Calculated properties

compound; symmetry; system; functional; remark; result
In2Ga5P4As3; Cm; neutral In vacancy (V_In) (site 1 of 2), 28-atom cell; DFT (r2SCAN); -; "mean outward shift of the defect site's first shell of neighbours -0.246 Å; largest shift of a host atom 0.294 Å"
HfZr3STe7; P3m1; neutral Zr vacancy (V_Zr) (site 2 of 3), 48-atom cell; rVV10; -; "mean outward shift of the defect site's first shell of neighbours -0.060 Å; largest shift of a host atom 0.111 Å"
ScNiNO; Pmmm; neutral N vacancy (V_N), 32-atom cell; DFT-PBEsol; -; "mean outward shift of the defect site's first shell of neighbours 0.031 Å; largest shift of a host atom 0.150 Å"
InAl4P4As; R3m; neutral In antisite on the Al site (In_Al) (site 2 of 4), 40-atom cell; DFT (r2SCAN); -; "mean outward shift of the defect site's first shell of neighbours 0.129 Å; largest shift of a host atom 0.153 Å"
BaSrGa4O8; P-31m; neutral O vacancy (V_O) (4-fold site), 42-atom cell; DFT (r2SCAN); -; "mean outward shift of the defect site's first shell of neighbours -0.223 Å; largest shift of a host atom 0.260 Å"
Rh5PtNi2; I4/mmm; neutral Ni vacancy (V_Ni), 32-atom cell; DFT (r2SCAN); -; "mean outward shift of the defect site's first shell of neighbours -0.018 Å; largest shift of a host atom 0.021 Å"
Mo3VS6Se2; Cm; neutral vanadium antisite on the Mo site (next to 6 S), 24-atom cell; r2SCAN+D3(BJ); -; "mean outward shift of the defect site's first shell of neighbours -0.036 Å; largest shift of a host atom 0.052 Å"
Hf3Pt2NiAl3; P31m; neutral Pt vacancy (V_Pt), 27-atom cell; DFT (r2SCAN); -; "mean outward shift of the defect site's first shell of neighbours -0.037 Å; largest shift of a host atom 0.084 Å"
CaAuAs; P31m; neutral Ca vacancy (V_Ca), 27-atom cell; DFT (r2SCAN); -; "mean outward shift of the defect site's first shell of neighbours -0.038 Å; largest shift of a host atom 0.218 Å"
SrAu3Sn3; Pmmn; neutral Au vacancy (6-fold site), 28-atom cell; DFT (r2SCAN); -; "mean outward shift of the defect site's first shell of neighbours -0.079 Å; largest shift of a host atom 0.146 Å"
Ni7Zn; Fm-3m; neutral Zn antisite on the Ni site (Zn_Ni) (next to 10 Ni and 2 Zn), 32-atom cell; DFT-PBEsol; -; "mean outward shift of the defect site's first shell of neighbours 0.022 Å; largest shift of a host atom 0.038 Å"
EuFe4Al8; I4/mmm; neutral Fe vacancy (V_Fe), 26-atom cell; DFT-PBEsol; -; "mean outward shift of the defect site's first shell of neighbours 0.017 Å; largest shift of a host atom 0.071 Å"
HfZr2TiO8; C2/m; neutral Ti antisite on the Zr site (Ti_Zr), 36-atom cell; hybrid DFT (HSE06); -; "mean outward shift of the defect site's first shell of neighbours -0.094 Å; largest shift of a host atom 0.177 Å"
EuRhSi3; I4mm; neutral Eu vacancy (V_Eu), 25-atom cell; DFT-PBEsol; -; "mean outward shift of the defect site's first shell of neighbours -0.023 Å; largest shift of a host atom 0.065 Å"
Zn2Ga3AlO8; R-3m; neutral Zn vacancy (V_Zn), 28-atom cell; DFT (r2SCAN); -; "mean outward shift of the defect site's first shell of neighbours 0.095 Å; largest shift of a host atom 0.117 Å"
V8Ni; I4/mmm; neutral V vacancy (14-fold site), 27-atom cell; DFT (r2SCAN); doubtful: the result may have an error that comes from the set-up or the analysis; mean outward shift of the defect site's first shell of neighbours -0.026 Å